First-principles data

crystal  system  theory  remark  result
interstitial C near the interface of Al2O3 on 4H-SiC(0001)  1.0 Å into the amorphous Al2O3 from interface 1, the Si face, (0001), of 4H-SiC against Al2O3, bonded to 1 O + 1 Si at charge +2, bonded to 1 Al + 1 H + 1 O + 1 Si at charge -2  r²SCAN  one site in one model; includes a wider rearrangement of the stack; the defect moves or rebonds away from this site; not converged with the cell's size; the same calculation in HSE06 missed its lab check  U_eff = E(q+1) + E(q−1) − 2E(q) at q = -1 0.50 eV
N on O's site near the interface of amorphous HfO2 on amorphous InGa3Zn2O8  0.1 Å into the amorphous InGa3Zn2O8 from interface 1, at a site bonded to 2 Hf + 1 In  r²SCAN  one site in one model; includes a wider rearrangement of the stack; not converged with the cell's size; the same calculation in HSE06 missed its lab check  U_eff = E(q+1) + E(q−1) − 2E(q) at q = +4 0.17 eV; U_eff = E(q+1) + E(q−1) − 2E(q) at q = +3 0.78 eV
an N vacancy near the interface of pseudomorphic Al0.5Ga0.5N on GaN(0001)  4.2 Å into the GaN from interface 1, the Ga face, (0001), of GaN against Al0.5Ga0.5N, at a site bonded to 4 Ga  HSE  one site in one model; this method missed its lab check  U_eff = E(q+1) + E(q−1) − 2E(q) at q = +2 -0.09 eV; U_eff = E(q+1) + E(q−1) − 2E(q) at q = +1 2.68 eV; U_eff = E(q+1) + E(q−1) − 2E(q) at q = 0 0.06 eV
V_Ge near the interface of a pseudomorphic Ge film on Si(001)  2.2 Å into the Ge from interface 1, at a site bonded to 4 Ge  HISS  one site in one model; the same calculation in HSE06 missed its lab check  U_eff = E(q+1) + E(q−1) − 2E(q) at q = -1 0.33 eV
gallium vacancy in the vicinity of the interface between a pseudomorphic Al0.25Ga0.75N layer and GaN(0001)  depth 3.6 Å in GaN, interface 1 = Ga-polar (0001) GaN meeting Al0.25Ga0.75N, 4 N nearest neighbours  HISS  one site in one model; a broken-symmetry spin state; the same calculation in HSE06 missed its lab check  U_eff = E(q+1) + E(q−1) − 2E(q) at q = 0 0.45 eV
V on Si's site near the interface of SiO2 on the polar faces of 4H-SiC  1.3 Å into the 4H-SiC from interface 2, the C face, (000-1), of 4H-SiC against SiO2, at a site bonded to 4 C  HSE  one site in one model; includes a wider rearrangement of the stack; not converged with the cell's size  U_eff = E(q+1) + E(q−1) − 2E(q) at q = -1 1.28 eV; U_eff = E(q+1) + E(q−1) − 2E(q) at q = -2 -0.10 eV
interstitial iron near the Si(001)/SiO2 interface (model 2)  1.5 Å into Si from interface 1, 4 O bond(s) at q = +2, 6 Si bond(s) at q = -2  HSE  one site in one model; includes a wider rearrangement of the stack; its rebonding leaves an atom further out short of a bond; the defect moves or rebonds away from this site  U_eff = E(q+1) + E(q−1) − 2E(q) at q = -1 0.24 eV
near-interface V_Ga for SiO2 on polar-face GaN  depth 5.9 Å in GaN, interface 1 = Ga-polar (0001) GaN meeting SiO2, 4 N nearest neighbours  HISS  one site in one model; not converged with the cell's size; an unsure charge correction; the same calculation in HSE06 missed its lab check  U_eff = E(q+1) + E(q−1) − 2E(q) at q = -1 0.50 eV; U_eff = E(q+1) + E(q−1) − 2E(q) at q = -2 0.44 eV